First-principles data

Within DD-PBE0 on HSE06 geometries, a vacancy of Ge next to interstitial H in diamond-cubic Ge [Fd-3m] (at the measured lattice, charge 0, spin 1/2, about Cs symmetry, nucleus: Ge with 3 Ge at 2.46 to 2.48 Å and 1 H at 2.75 Å, with the most spin) (remark: probably depends on the cell's size; sensitive to the k-mesh) is found to have a spin density integrated over the atom's Voronoi cell of 0.239 electrons. Within r2SCAN, N diffusion along the coincidence interface between Rh (111) and the O-terminated (0001) face of α-quartz SiO2 (13:4 coincidence cell, rotation angle 13.9°, SiO2 strained by -1.5% and -1.5%) (remark: this method missed its lab check; an idealized interface; some host atoms leave their sites in the lowest form) is found to have a N interstitial migration barrier along [-101] of 1.03 eV and a N interstitial migration barrier along [1-21] of 1.03 eV.